Computed values

At the SevenNet-0 (machine-learned potential) level, Pt₂Ni₃ [I4/mmm, #139] shows a C44 of 106.8 GPa, a Poisson's ratio νH in the Hill approximation of 0.375, a longitudinal wave speed cL in a polycrystal of 4.640 km s⁻¹, a transverse acoustic velocity vT in polycrystalline form of 2.073 km s⁻¹ and an elastic-constant Debye temperature TD of 298.5 K. According to PET-MAD-S 1.6 (machine-learned potential), Ba₆CaAu [I4/mmm, #139] has a C44 of 4.60 GPa and a Poisson's ratio νH in the Hill approximation of 0.343. At the PET-MAD-S 1.6 (machine-learned potential) level, SnGe₂SeTe₂ [P3̄m1, #164] shows a C44 of 45.15 GPa, a Poisson's ratio νH in the Hill approximation of 0.244, a longitudinal wave speed cL in a polycrystal of 3.722 km s⁻¹, a transverse acoustic velocity vT in polycrystalline form of 2.167 km s⁻¹ and an elastic-constant Debye temperature TD of 238.6 K. According to PET-OMat-S (machine-learned potential), Hf₄Ir₂Co [R3̄m, #166] has a C44 of 53.18 GPa, a Poisson's ratio νH in the Hill approximation of 0.361, a longitudinal wave speed cL in a polycrystal of 3.974 km s⁻¹, a transverse acoustic velocity vT in polycrystalline form of 1.852 km s⁻¹ and an elastic-constant Debye temperature TD of 233.2 K.